a-SiO2 with a surface OH coverage of 4.1 per nm², reaction O-H* + MoO2Br2 → O-MoOBr2(OH)*, cell footprint 1.45 nm², gas pressure set to 10 Pa / transition-state theory on HSE06-D3(BJ)//r2SCAN+rVV10 (remark: r2SCAN+rVV10 missed its lab check on sticking probabilities; one patch of a glass that a learned potential made; the product can fall back, so it assumes a further step that takes 1 s; the slab has a lower form; with estimated vibrations) / base-10 logarithm of the per-site net rate in s⁻¹ at 150 °C, assuming no competing reactions -10.0 / base-10 logarithm of the per-site net rate in s⁻¹ at 250 °C, assuming no competing reactions -10.9 / base-10 logarithm of the per-site net rate in s⁻¹ at 350 °C, assuming no competing reactions -11.4 / base-10 logarithm of the per-site net rate in s⁻¹ at 450 °C, assuming no competing reactions -11.8